rock-salt MgO, fluorine-for-oxygen substitution; DD-RSH-CAM; nearest-neighbour F–Mg distance, charge state +1 2.21 Å; fluorine displacement from the lattice site in the +1 charge state 0.01 Å; nearest-neighbour F–Mg distance, charge state -1 1.86 Å; fluorine displacement from the lattice site in the -1 charge state 0.89 Å
MgAl₂O₄ spinel (space group No. 227), fluorine-for-oxygen substitution; HSE06 (remark: this charge state isn't settled); nearest-neighbour F–Mg distance, charge state -1 1.88 Å; fluorine displacement from the lattice site in the -1 charge state 1.26 Å